DFT results

r²SCAN+rVV10 run on hexagonal ScTe (P63/mmc, hexagonal) finished: D_calc = 5.70 g/cm³, E_compound − E_competing phases = 46 meV per atom, E_coh = 4.68 eV per atom, total density of states (TDOS) at EF = 0.58 per eV per atom; vs observed: ScTe (hexagonal, P63/mmc): density 5.65 g/cm³ (298 K)